DFT results

Si hopping along O-Si⁴⁺-O at a Si(001)/SiO2 interface, model A (around 3: Si-O-Si 124° and 162°) at -5.0% strain was studied in PET-MAD (a learned potential), where its formation energy (reference: atom in c-Si) equals 4.31 eV and its E_final − E_initial for the jump equals 0.500 eV.
Within PET-MAD (a learned potential), the As atom jumping along the 136° Si³⁺–O–Si³⁺ linkage at site 14 of Si(111)/SiO2 interface model A at an applied strain of -7.0% is found to have a formation energy (reference: atom in c-Si) of 4.41 eV and an E_mig of 0.239 eV.
Within PET-MAD (a learned potential), Te jump in a-SiO2 (model C, path O–Si⁴⁺–O, site 130, θ(Si–O–Si) = 155°, 129°) is found to have a formation energy (reference: atom in c-Si) of 2.72 eV and an E_final − E_initial for the jump of 0.617 eV.
Within PET-MAD (a learned potential), the fluorine jump along Si⁰→Si³⁺→O in Si(110)/SiO2 interface model D (entry 13: Si-Si distance 2.41 Å, Si-O-Si angle 127°) is found to have a formation energy (reference: atom in c-Si) of -1.47 eV and an E_mig of 2.52 eV.
antimony diffusion via the Si¹⁺-O-Ge route with germanium substituted for Si⁴⁺ in model A of the Si(110)/SiO2 interface (across path 34, Si-O-Si bond angle 164°) at a strain of +0.7% was studied in r2SCAN (VASP, on a learned potential's structure, spin orbit: False), where its formation energy (reference: atom in c-Si) equals 2.54 eV and its E_final − E_initial for the jump equals -0.635 eV.
Si hopping along Si⁰-Pb(for Si²⁺)-O at a Si(001)/SiO2 interface, model A (entry 38: Si-Si 2.34 Å, Si-O-Si 143°) was studied in PET-MAD (a learned potential), where its formation energy (reference: atom in c-Si) equals 3.77 eV and its E_final − E_initial for the jump equals -3.22 eV.
Within PET-MAD (a learned potential), Tl diffusion via the O-Al-O path (Al on the Si⁴⁺ site) at a rough SiO2/Si(001) interface (around 19, ∠Si-O-Si = 142° and 132°) is found to have a formation energy (reference: atom in c-Si) of -2.82 eV and an E_mig of 0.0873 eV.
Within PET-MAD (a learned potential), the atomic jump of Ge along Si¹⁺→O→Si⁴⁺ at the SiO2/Si(110) interface (structure D, crossing no. 8, θ(Si–O–Si) = 128°) is found to have a formation energy (reference: atom in c-Si) of 2.87 eV and an E_mig of 1.51 eV.